At the ωB97X-D3(BJ) level, gaseous TaPhF4⁺ (doublet, cation of: tetrafluoro(phenyl)tantalum) shows a spin population (Hirshfeld) of each fluorine atom of 0.00.